Simulation summary

Calculations on NiRh2V [No. 123] with r2SCAN+rVV10 yield a ΔE_f of -0.34 eV/atom.
Calculations on LaMo2N6Y [No. 38] with r2SCAN yield a ΔE_f of -1.06 eV/atom.
With HSE06, we obtain for GeSn3 [I-42d] a ΔE_f of 0.03 eV/atom.
Calculations on MoN3NbZr [No. 182] with MACE-MPA-0 (machine-learned potential) yield a ΔE_f of -0.88 eV/atom.
With SevenNet-0 (machine-learned potential), we obtain for FNdTe [No. 67] a ΔE_f of -2.60 eV/atom.
With HSE06, we obtain for barium yttrium oxide (BaY2O4) [No. 227] a ΔE_f of -3.42 eV/atom.
Calculations on Li2NaS9 [No. 44] with PBEsol yield a ΔE_f of -0.46 eV/atom.
Calculations on AgAl2Au2La [No. 164] with r2SCAN+SOC (remark: doubtful: it includes the strain energy of another functional's geometry) yield a ΔE_f of -0.65 eV/atom.
Calculations on AgAlCu2 [No. 40] with r2SCAN yield a ΔE_f of -0.07 eV/atom.
With HSE06, we obtain for MoPd8 [No. 139] a ΔE_f of -0.14 eV/atom.
With r2SCAN, we obtain for GePtS [No. 198] a ΔE_f of -0.67 eV/atom.
With LDA, we obtain for PtSr2Zn [No. 38] a ΔE_f of -0.58 eV/atom.